pre-reactive complex for gas-phase ligand exchange between MoCl4 and Zn(C2H5)2 to form Mo(C2H5)Cl3 and Zn(C2H5)Cl, triplet
functional: ωB97X-D3(BJ)
Mo-Cl bond length (bond that breaks during the reaction): 2.27 Å
MBO of the Mo–Cl bond that breaks in the reaction: 1.01
Zn-C bond length (bond that breaks during the reaction): 2.07 Å
MBO of the Zn–C bond that breaks in the reaction: 0.62
Mo-C bond distance (bond that forms during the reaction): 2.45 Å
Mayer bond order (MBO) of the Mo–C bond created during the reaction: 0.44

the transition state of the gas-phase ligand exchange MoOCl3 + Si2H6 → MoH(O)Cl2 + SiH3SiH2Cl, doublet path
functional: ωB97X-D3(BJ)
Mo-Cl distance (breaking bond): 2.43 Å
Mo-Cl Mayer bond order (breaking bond): 0.60
Si-H distance (breaking bond): 1.79 Å
Si-H Mayer bond order (breaking bond): 0.35
forming Mo–H bond length: 1.75 Å
Mayer bond order (MBO) of the Mo–H bond being formed: 0.58

the gas-phase reaction MoCl5 + cyclo[OSiH2OSiH2OSiH2OSiH2] → Mo(OSiH2OSiH2OSiH2OSiH2Cl)Cl4, second reactant: a molecular model of a siloxane ring of four Si; surface modeled: silica
functional: ωB97X-D3(BJ)
reacting Mo-Cl bond length in reactant 1: 2.28 Å
Mo-Cl Mayer BO (reacting bond, reactant 1): 1.13
Hirshfeld partial charge on the Mo atom of the first reactant: 0.65 e
d(Si–O) of the reacting bond in the second reactant: 1.63 Å
Mayer bond order of the reacting Si-O bond in the second reactant: 1.12
Hirshfeld charge of the reacting Si atom in the second reactant: 0.5 e

the transition state of the gas-phase ligand exchange MoCl4 + SiH(CH3)3 → MoHCl3 + SiCl(CH3)3, triplet path
functional: ωB97X-D3(BJ)
Mo-Cl distance (breaking bond): 2.34 Å
Mo-Cl Mayer bond order (breaking bond): 0.73
Si-H distance (breaking bond): 1.81 Å
Si-H Mayer bond order (breaking bond): 0.30
forming Mo–H bond length: 1.74 Å
Mayer bond order (MBO) of the Mo–H bond being formed: 0.58

gaseous MoCl4
functional: PBE0-D3(BJ)
Mo-Cl internuclear separation (center-ligand): 2.228 Å
intrinsic atomic orbital charge on the central Mo: 1.14 e
net Bader charge on the Mo center: 1.87 e

the reactant complex of the gas-phase insertion MoOCl3 + SiH2 → MoO(SiH2Cl)Cl2, doublet
functional: ωB97X-D3(BJ)
Mo-Cl bond length (bond that breaks during the reaction): 2.42 Å
MBO of the Mo–Cl bond that breaks in the reaction: 0.56
Mo-Si bond distance (bond that forms during the reaction): 3.66 Å
Mayer bond order (MBO) of the Mo–Si bond created during the reaction: 0.04
Si-Cl bond distance (bond that forms during the reaction): 2.18 Å
Mayer bond order (MBO) of the Si–Cl bond created during the reaction: 0.81

gas-phase reaction MoOCl4 + cyclo[OSiH2OSiH2OSiH2] → MoO(OSiH2OSiH2OSiH2Cl)Cl3, second reactant: a molecular model of a siloxane ring of three Si; surface modeled: silica
functional: ωB97X-D3(BJ)
reacting Mo-Cl bond length in reactant 1: 2.27 Å
Mo-Cl Mayer BO (reacting bond, reactant 1): 1.09
Hirshfeld partial charge on the Mo atom of the first reactant: 0.82 e
d(Si–O) of the reacting bond in the second reactant: 1.64 Å
Mayer bond order of the reacting Si-O bond in the second reactant: 1.11
Hirshfeld charge of the reacting Si atom in the second reactant: 0.51 e

gaseous MoCl2(NH2)⁺, triplet, cation of: amidodichloromolybdenum
functional: ωB97X-D3(BJ)
distance between the central Mo atom and a coordinating Cl atom: 2.176 Å
interatomic distance d(Mo-N): 1.848 Å
Cl–Mo–Cl angle: 114 degrees
Cl–Mo–N angle: 121 degrees

gas-phase protonolysis TS for MoCl5 + HN(CH3)2 → Mo(N(CH3)2)Cl4 + HCl, doublet path
functional: ωB97X-D3(BJ)
Mo-Cl distance (breaking bond): 2.72 Å
Mo-Cl Mayer bond order (breaking bond): 0.50
H-N distance (breaking bond): 1.48 Å
H-N Mayer bond order (breaking bond): 0.20
forming Mo–N bond length: 1.99 Å
Mayer bond order (MBO) of the Mo–N bond being formed: 0.87

transition state for the gas-phase protolysis reaction MoCl4 + HCOOH → Mo(HCOO)Cl3 + HCl, triplet path
functional: ωB97X-D3(BJ)
Mo-Cl distance (breaking bond): 2.69 Å
Mo-Cl Mayer bond order (breaking bond): 0.38
H-O distance (breaking bond): 2.25 Å
H-O Mayer bond order (breaking bond): 0.00
forming Mo–O bond length: 1.98 Å
Mayer bond order (MBO) of the Mo–O bond being formed: 0.84

gas-phase ligand exchange between MoO2Br2 and Al(CH3)2Cl to form MoO2BrCl and Al(CH3)2Br
functional: ωB97X-D3(BJ)
Mo-Cl distance (new bond, first product): 2.24 Å
Mayer bond order (MBO) of the newly formed Mo–Cl bond in the first product: 1.00
partial atomic charge (Hirshfeld) on Mo in product 1: 0.86 e
Al-Br bond length in the second product (bond formed by the reaction): 2.27 Å
Mayer bond order of the new Al-Br bond in the second product: 1.12
Hirshfeld charge on Al in the second product: 0.55 e

abstraction reaction MoCl4 + H → MoCl3 + HCl in the gas phase
functional: ωB97X-D3(BJ)
reacting Mo-Cl bond length in reactant 1: 2.22 Å
Mo-Cl Mayer BO (reacting bond, reactant 1): 1.12
Hirshfeld partial charge on the Mo atom of the first reactant: 0.61 e